[a collision-limit estimate on CCSD(T)//PBE0-D3(BJ)] gas-phase reaction AlMeCl2 → AlCl2 + Me (remark: not checked against measurements): log10(k∞,max/s⁻¹) at 200 °C = -20.5, log10(k∞,max/s⁻¹) at 300 °C = -13.8, log10(k∞,max/s⁻¹) at 400 °C = -9.0
[RPBE//rev-vdW-DF2] AlF* + * → Al* + F* on Rh(211), with * a surface site (remark: this method puts whole depositions too far uphill): Δ_rE for separately adsorbed species = 1.36 eV
[rev-vdW-DF2 with spin-orbit coupling] 4-layer stack of BN in Ab Ca Ac Cb stacking, sites lettered from the bottom, anions in capitals (remark: not checked against measurements): contribution of layer 1 from the bottom to the conduction band minimum = 15 %, contribution of layer 2 from the bottom to the conduction band minimum = 35 %, contribution of layer 3 from the bottom to the conduction band minimum = 35 %, contribution of layer 4 from the bottom to the conduction band minimum = 15 %
[DFT-r2SCAN] CdS (P63mc), I2 stacking fault on (0001), under 3% compressive strain along the plane's normal, counting the work against that constant stress (remark: not checked against measurements): fault energy per unit area = 15.5 mJ/m²
[PBE0-D3(BJ)] gas-phase reaction Si(NHMe)4 → Si(NHMe)3 + NHMe: Si-L bond length in the reactant (L = leaving ligand, bound through N) = 1.717 Å, Σ(Wiberg-Mayer bond orders) to the leaving ligand = 0.83, relaxed force constant of the breaking bond = 403 N/m, q_Bader(leaving ligand) in the reactant = -0.79 e, vertical electronic dissociation energy (unrelaxed fragments) = 445 kJ mol⁻¹
[r2SCAN with half a core hole] InGaZnO4 with an amorphous structure, O atom (neighbours Ga at 1.92 Å (which has 5 O), Zn at 1.97 Å (4 O), Zn at 2.06 Å (5 O), In at 2.18 Å (5 O)), defect-free, quenched sample 8, 1 eV broadening, energy scale calibrated to ZnO's measured peak (remark: such values missed their lab check; a learned potential made the glass): O K-edge onset energy (σ = 0.25 Mb) = 532.39 eV, O K-edge XAS centroid (528–548 eV) = 539.11 eV, O K-edge XAS peak position (1st of 3 peaks) = 535.4 eV, O K-edge absorption peak energy (2nd of 3 peaks) = 541.9 eV, energy of the 3rd of 3 peaks in the O K-edge XAS spectrum = 545.7 eV
[r2SCAN+rVV10] bare RuAl (110) substrate, surface Al atom (bonded to 6 Ru and 3 Al, and to S of the adsorbate; level with the adsorbate-free surface's top heavy atom) beside intact adsorbed COS, coverage 1.00 per nm² (remark: at best metastable, as a reacted form is lower): d_min(Al–Ru) = 2.52 Å, largest bonded Al–Ru distance = 2.66 Å, Al-Al bond length (min) = 2.89 Å, length of the longest aluminum–aluminum bond = 2.98 Å, interatomic distance of the Al-S bond (substrate to adsorbate) = 2.45 Å
[rev-vdW-DF2//r2SCAN+rVV10] bare (110) face of tungsten, MoO2Cl2 adsorbed on a full inhibitor layer of dichlorodimethylsilane (bound by SiMe2Cl2 → SiC2H6* + 2 Cl*; 2.0 per nm²), less one molecule per cell,, 1.48 nm² cell (remark: not checked against measurements): adsorption energy of the intact molecule, negative when bound = -4.40 eV
[RPBE//r2SCAN+rVV10] Si0.5Ge0.5(100)-(2×1), with one H on each dimer atom, etch step (*Ge)2(*GeH)SiH + H(g) → (*Ge)2SiH2 + *GeH• (H• breaking the Si-Ge dimer bond, from the Si side), at a site where one Si atom starts bonded to H at 1.49, Ge at 2.38, Ge at 2.39, Ge at 2.44 Å, 1.22 nm² cell (remark: not checked against measurements; one random arrangement of the alloy): reaction energy with the separated reactants as the zero of energy = -1.28 eV
[r2SCAN+rVV10] Ba-doped SrTiO3 perovskite (1 Ba replacing Sr per 4 f.u.), (111) film at 0% biaxial strain, space group Pm (remark: not checked against measurements; for one orientation of the dopants): average length of the bonds to barium = 2.796 Å, shortest bond distance involving barium = 2.739 Å, ECoN(Ba) = 12.0, maximum deviation of barium from its ideal crystallographic position = 0.05 Å, average length of the bonds to strontium = 2.763 Å, shortest bond distance involving strontium = 2.690 Å
[CCSD(T)//ωB97X-D3(BJ)] the gas-phase ion-pair formation e⁻ + GeH(OH)2 → GeH(OH)⁺ + OH⁻ + e⁻ (remark: not checked against measurements): thermochemical threshold at 0 K = 10.07 eV
[r2SCAN on HSE06 geometries] diamond cubic Si (Fd-3m), interstitial Ru, charge +1, spin 1/2, about D2d symmetry, nucleus: Si with 4 Si at 2.35 to 2.37 Å, 4.51 Å from the atom with the most spin, mean of 8 alike (remark: the isotropic part lacks core polarization): Si-29 contact hyperfine constant = -5.24 MHz, b(²⁹Si) (A∥ = a + 2b) = -0.42 MHz
[PBEsol + defect scattering theory] LuSi (Cmcm) (remark: not checked against measurements): residual resistivity per at.% excess Lu in the dilute limit, with Si vacancies as the compensating defect = 114 uOhm cm
[r2SCAN+rVV10 on rev-vdW-DF2 geometries] Co(0001) (clean surface), ordered monolayer of the thiol C12H23F3S (R-SH → RS* + ½ H2, R = 12,12,12-trifluorododecyl), 4.76 molecules per nm², 1 per cell (remark: not checked against measurements): average reaction energy per adsorbate (uncoated surface and gas as reference, negative = favourable) = -2.70 eV, Φ_bare = 5.09 eV
[r2SCAN+rVV10//rev-vdW-DF2] hydrogen-transfer step H2O* + Me-amd* → OH* + HMe-amd* over Cu(111), HMe-amd: N,N'-dimethylacetamidine, Me-amd: N,N'-dimethylacetamidinate (remark: the same calculation in rev-vdW-DF2 missed its lab check): E_TS − E_IS, with the reactants adsorbed separately as the initial state = 0.05 eV
[unimolecular rate theory on r2SCAN-D4//PBE0-D3(BJ)] gaseous Al(C2H5)2(EtCp), 10 Pa in 100 Pa of N2 (remark: the same calculation in ωB97M-V missed its lab check on main-group rates): log10 of the total first-order rate constant for one-step unimolecular decomposition, in s⁻¹, at 100 °C = -7.4, log10 of the total first-order rate constant for one-step unimolecular decomposition, in s⁻¹, at 200 °C = -3.1, log10 of the total first-order rate constant for one-step unimolecular decomposition, in s⁻¹, at 300 °C = -0.2, log10 of the total first-order rate constant for one-step unimolecular decomposition, in s⁻¹, at 400 °C = 1.8, temperature at which the total single-step unimolecular decomposition rate constant reaches 0.01 s⁻¹ = 235 °C